Calculated properties

Q: What does DFT-r2SCAN give for a pair made of a tin-for-gallium substitution and a beryllium-for-gallium substitution (Sn_Ga–Be_Ga) in gallium monoarsenide (GaAs) (charge 0, Cs symmetry, atom: the defect's Be, with 4 As as neighbours)?
A: The on-site force constant (stiffest axis, with all other atoms held) is 7.15 eV/Å², the on-site force constant (middle axis, with all other atoms held) is 7.06 eV/Å² and the on-site force constant (softest axis, with all other atoms held) is 6.52 eV/Å².

Q: What does PBEsol (partly with r2SCAN force constants) + T-matrix and Boltzmann transport give for interstitial Cr in 4H-SiC (P63mc) (4H polytype, charge +1, 1 unpaired electron, no free-carrier scattering, 1e20 defects/cm³, averaged over directions) (remark: the same calculation in r2SCAN missed its lab check on dopants that give free carriers; the defect's scattering is probably a little low; leaves out scattering by the defect's spin or reorientation)?
A: The lattice thermal conductivity at 300 K (with only the defect's force-constant change, as if it had no mass) is 312 W/(m K).

Q: What does PBEsol on rescaled r2SCAN geometries give for the germanium–oxygen pair, where germanium replaces silicon and oxygen is displaced from the center of a vacant nickel site, in orthorhombic nickel monosilicide (NiSi) (No. 62) (MnP-type lattice, 96-site simulation cell, pair at r = 4.58 Å, nominal site separation 4.04 Å, coordination shells share no host atoms, 3 Si around O) (remark: not checked against measurements; may include binding to the vacancy beside O)?
A: The binding energy (positive if they attract) is 0.006 eV.

Task: estimate the DD-PBE0 on HSE06 geometries result for a pair made of a hafnium-for-aluminum substitution and a gallium-for-aluminum substitution (Hf_Al–Ga_Al) in θ-aluminum(III) oxide (charge 0, spin 1/2, on the Al site with 4 O at a mean 1.77 Å and the Al site with 6 O at a mean 1.93 Å, about C1 symmetry, nucleus: Al with 6 O at 1.80 to 2.01 Å, 4.42 Å from the atom with the most spin) (remark: this charge is never the stable one).
Answer: quadrupole coupling eQVzz/h of ²⁷Al -7.00 MHz and net spin on the atom (in its Voronoi cell) 0.007 electrons

Q: What does r2SCAN+rVV10 give for one Kr atom in Y2Si2O7 in non-crystalline form (at one cell's bottleneck, in a ring of 4 Y, 2 Si and 6 O atoms, centred 1.39 Å from the nearest atom of the undisturbed glass, closest contact Kr to O 2.71 Å) (remark: a learned potential made the glass; bonds of the glass change; a lower path may be missing)?
A: The length of the hop over the barrier is 4.7 Å, the largest net move of an atom of the glass in the hop over the barrier is 0.7 Å, the barrier of that single hop from its shallower side (at coarser settings) is 2.72 eV and the barrier of that single hop from its deeper side (at coarser settings) is 3.21 eV.

Task: estimate the DD-PBE0 on HSE06 geometries result for Y on Zr's site next to a vacancy of O in monoclinic ZrO2 (P21/c) (charge 0, spin 1/2, on the O site with 3 Zr at a mean 2.09 Å, about C1 symmetry, nucleus: Zr with 6 O at 2.05 to 2.27 Å, 3.49 Å from the atom with the most spin) (remark: hardly checked against measurements for such a metal; much of the isotropic part may be the PAW potential's error; the isotropic part is numerically unsure by about 3 MHz; the orbital term is left out, and may be large; the isotropic part lacks core polarization).
Answer: isotropic ⁹¹Zr hyperfine coupling a -35.5 MHz

Task: estimate the HISS result for interstitial-type O defect near the boundary of non-crystalline SiO2 on non-crystalline InGaZnO4 (1.8 Å into the amorphous InGaZnO4 from interface 1, bonded to 1 In + 1 Si + 1 Zn at charge +2, bonded to 1 In + 1 Si + 1 Zn at charge -2, Fermi level at the VBM of amorphous InGaZnO4, against O2 molecules) (remark: one site in one model; the defect moves or rebonds away from this site; not converged with the cell's size; not checked against measurements).
Answer: formation energy (charge +1) -1.30 eV and formation energy (charge 0) 0.92 eV

Q: What does DFT-HSE06 give for a V_N–F pair near the Si3N4/GaN heterointerface on the polar faces (amorphous Si3N4 on GaN(0001) (Ga face), interface no. 1, 1.2 Å from the interface into the Si3N4) (remark: one site in one model; this method missed its lab check)?
A: The isotropic Si-29 hyperfine coupling of the atom with the most spin (charge state +1) is -615.1 MHz.

Task: estimate the PBEsol at r2SCAN's lattice result for Ga on Ti's site next to interstitial H in rutile TiO2 (P42/mnm) (charge 0, C1 symmetry) (remark: the perfect host has unstable modes in r2SCAN).
Answer: bond length H-O (at the defect) 0.994 Å and distance H···O (to the nearest acceptor that the defect's H faces) 2.07 Å

Task: estimate the r2SCAN on r2SCAN+rVV10 geometries result for a C atom (in CO; bonded to O, and to 2 Si of the surface) of reacted CO (inserted into a surface Si-Si bond) on clean silicon (111) surface with its 2×2 adatom–rest-atom reconstruction (adsorbed at an areal density of 0.65/nm²) (remark: the real surface's full reconstruction is left out; other products may be lower).
Answer: Bader charge of C (ground state) 0.03 e

Task: estimate the DD-r2SCAN result for Si on N's site next to Si on N's site in beta-Si3N4 (P63/m) (in its lowest form at each charge) (remark: not checked against measurements).
Answer: relaxation volume (charge 0) 31.9 Å³, slope of the formation energy with tensile biaxial strain in the (001) plane (charge 0) -1227 meV/% and slope of the formation energy with tensile strain under uniaxial stress along [100] (charge 0) -353 meV/%

Q: What does B3LYP-D4/C-PCM with 12 explicit outer waters give for the [Pt(C2HO4)(H2O)3]⁺ cation in water (square planar, singlet, ligand bound by 1 carboxyl O, protonated at carboxyl O; ligand, in any protonation state: oxalate)?
A: The mean bond length from Pt to the ligand's carboxyl O is 2.017 Å, the mean bond length from Pt to water is 2.039 Å, the number of hydrogen bonds donated to the outer waters is 5 and the number of hydrogen bonds accepted from the outer waters is 3.

Q: What does LAK ΔSCF on r2SCAN geometries give for an In atom (neighbours O at 2.13, 2.20, 2.23, 2.23, 2.28 and 2.39 Å; nearest metal Zn at 2.87 Å; 2.4 Å from the defect) at an O vacancy (charge +2; the missing O was bonded to 4 In; nearest metals In at 1.8 Å, In at 2.4 Å, In at 2.9 Å, In at 3.0 Å and Zn at 3.2 Å) in amorphous oxide of In and Zn in the atomic ratio 5:1 (remark: not checked against measurements; a learned potential made the glass; without the cell's charged background, about 0.2 eV higher per unit of positive charge)?
A: The core-level In 3d binding-energy shift (relative to its element's mean in the defect-free film) is 0.30 eV.

Q: What does DFT (LDA) give for polar orthorhombic (Pca21) HfO2 with Al on 6.25% of the cation sites and H on 3.12% of the anion sites (cell relaxed to zero stress, single Hf30Al2O62H2 SQS, all units switched together via the tetragonal structure) (remark: the same calculation in r2SCAN+rVV10 missed its lab check; the tetragonal structure is distorted; real films switch at far lower fields)?
A: The intrinsic coercive field from the path's steepest slope (forward) is 15.3 MV/cm and the intrinsic coercive field from the path's steepest slope (backward) is 11.8 MV/cm.

Task: estimate the r2SCAN+rVV10 result for a ferroelectric Pca2_1 HfO2(001) film sandwiched between Rh(110) electrodes under short-circuit conditions (8 cation planes thick, fcc Rh strained to fit the film, abrupt single-domain model, polarization counted from cubic fluorite, polarized from bottom to top, with one O moved from the film's outermost layer into the electrode at the bottom interface, one per 79 Å², neutral cell, planes counted from the interface that the polarization points away from) (remark: not checked against measurements).
Answer: mean cation Bader charge in cation plane 1 2.54 e, mean cation Bader charge in cation plane 2 2.65 e, mean cation Bader charge in cation plane 3 2.65 e, mean cation Bader charge in cation plane 4 2.65 e, mean cation Bader charge in cation plane 5 2.66 e and mean cation Bader charge in cation plane 6 2.66 e

Q: What does r2SCAN+rVV10 give for the reaction O-Ti(C5H5)(NMe2)2* + H2O → O-Ti(C5H5)(NMe2)(OH)* + HNMe2 (co-reactant's ligand exchange; following O-H* + TiCp(NMe2)3 → O-Ti(C5H5)(NMe2)2* + HNMe2; the grafted Ti is bonded to one O of the surface) on α-cristobalite SiO2(101) with a single-silanol surface concentration of 4.9 × 10¹⁴ cm⁻² (in-plane supercell area of 1.63 nm²)?
A: The Ti-O distance at the transition state (a bond that the reaction forms) is 2.24 Å, the H-O distance at the transition state (a bond that the reaction forms) is 1.60 Å, the H-N distance at the transition state (a bond that the reaction forms) is 1.42 Å, the O-H distance at the transition state (a bond that the reaction breaks, shorter of two) is 0.99 Å, the O-H distance at the transition state (a bond that the reaction breaks, longer of two) is 1.11 Å and the Ti-N distance at the transition state (a bond that the reaction breaks) is 2.09 Å.

Q: What does PBEsol ΔSCF on r2SCAN geometries give for a pair made of a tantalum-for-hafnium substitution and a strontium-for-hafnium substitution (Ta_Hf–Sr_Hf) in monoclinic hafnium(IV) oxide (No. 14) (charge -1, atom: Sr with 7 O at 2.28 to 2.46 Å, part of the defect) (remark: such values missed their lab check, which had only other elements)?
A: The core-level Sr 3d binding-energy shift (relative to Sr on Hf's site at charge -2) is 0.31 eV.

Q: What does PBEsol (partly with r2SCAN force constants) + T-matrix and Boltzmann transport give for a germanium-for-zinc substitution (Ge_Zn) in zinc monoselenide (ZnSe) (+2 charge state, 1 × 10²⁰ defects per cm³, excluding phonon scattering by free carriers) (remark: the same calculation in r2SCAN missed its lab check on dopants that give free carriers; the defect's scattering is probably a little low; the change in the bonds probably reaches beyond the atoms calculated)?
A: The mean phonon-defect scattering rate (0.5 THz) is 0.021 ns⁻¹, the mean phonon-defect scattering rate (1 THz) is 0.37 ns⁻¹, the mean phonon-defect scattering rate (1.5 THz) is 9.1 ns⁻¹, the mean phonon-defect scattering rate (2 THz) is 59 ns⁻¹ and the mean phonon-defect scattering rate (3 THz) is 28 ns⁻¹.

Q: What does PBE0-D3(BJ)//ωB97X-D3(BJ) give for the gas-phase protolysis Pt(acac)2 + CH3CH(CH3)OH → Pt(CH3CH(CH3)O)(acac) + Hacac (Hacac: acetylacetone (enol), acac: acetylacetonate) (remark: the same calculation in ωB97M-V missed its lab check on activation energies; the saddle lies below the separated products)?
A: The activation enthalpy at 298 K (from separated reactants, singlet path) is 100.3 kJ/mol.

Q: What does DFT-r2SCAN give for O migration by the interstitial mechanism in W2C (P-31m) (at the highest saddle for diffusion within the (001) plane, O next to 6 W and 2 C)?
A: The Bader charge of O is -1.26 e and the Bader volume of O is 8.3 Å³.

Q: What does ωB97M-V//ωB97X-D3(BJ) give for an intermediate of the gas-phase ligand exchange NiCl2 + Al(C2H5)3 → Ni(C2H5)Cl + Al(C2H5)2Cl (triplet, with both the old and the new bonds) (remark: not checked against measurements)?
A: The enthalpy at 298 K relative to the separated reactants is -156.4 kJ/mol.

Q: What does r2SCAN+rVV10//rev-vdW-DF2 give for CH2CHNH2(ads) → CHCHNH2(ads) + H(ads) on CoSi2(110) with mixed Co/Si termination (remark: the same calculation in rev-vdW-DF2 missed its lab check)?
A: The activation barrier from the adsorbed reactant is 0.89 eV and the energy of the transition state relative to the gas-phase reactant is -0.91 eV.

Task: estimate the DFT-HSE06 result for a V_N carrying 2 extra H atoms near the Al2O3/GaN(0001) heterointerface (interface 2 (Al2O3 on N-polar GaN(000-1)), 0.9 Å into the GaN) (remark: one site in one model; this method missed its lab check).
Answer: transition level above valence band of GaN (+3/+1) 2.33 eV

Q: What does ωB97M-V/SMD//B3LYP-D4 give for HCl-induced splitting of HfF3-OHf(OH)3 (HfO2 model cluster) at its Hf–O bond under aqueous conditions (microsolvated by 3 additional H2O, c(preassociated etchant) = 1 mol/L, entering ligand first adds to the metal center) (remark: this method missed its lab check; the change with temperature is unreliable; the metal has fewer neighbors than in many solids, so may react far more easily than its film; the metal may hold too few waters; ωB97M-V's barriers on metals are below measured ones; forms with a further bridge, which can be much lower, were left out)?
A: The Gibbs energy barrier at 80 °C (largest rise from the reactants or any minimum reached first) is 66.1 kJ/mol and the log10 of the Eyring rate per bond in s⁻¹ (80 °C, 1 mol/L of preassociated etchant) is 3.1.